DFT results

According to DFT (r2SCAN), a missing oxygen atom in MgO (magnesium monoxide) (charge state 0) (remark: leaves out electrons in basins with no nucleus) has a Bader charge of Mg (mean over 6 atoms 2.1 Å from the defect's centre) of 1.63 e and a Bader charge of O (mean over 12 atoms 3.0 Å from the defect's centre) of -1.68 e.